{"compound": "silanol-terminated alpha-cristobalite SiO2 (101) surface, 4.9 OH nm⁻², all single silanols", "system": "etch step (*CH2)2(*O)SiF + HCl(g) → (*CH2)(*O)SiClF + *CH3 (HCl breaking the Si-C back bond; CH2 in place of two of the site's O neighbours), in-plane supercell area: 1.63 nm2", "method": "rev-vdW-DF2//r2SCAN+rVV10", "remark": "not checked against measurements", "binding energy of the reactant on the surface before reaction (negative if bound) [eV]": -0.48, "reaction energy with the separated reactants as the zero of energy [eV]": 0.10, "reaction energy from the separated reactants to the product, at the best site found [eV]": -0.09}
{"compound": "H-covered Si(001)-2×1, strained by +1.5% in its plane", "system": "reaction PH3(g) + H* → PH2* + H2(g) (exchange with a surface group; the two bonds swap partners) at a surface Si atom, 2.44 nm² cell", "method": "ωB97M-V//r2SCAN+rVV10 with a CCSD(T) cluster correction", "remark": "not checked against measurements", "pre-reaction adsorption energy, negative when bound [eV]": -0.30, "overall reaction energy, from separated reactants to separated products [eV]": -0.23, "reaction energy from separated reactants to adsorbed products, before desorption [eV]": -0.28, "desorption energy of the gaseous product [eV]": 0.04}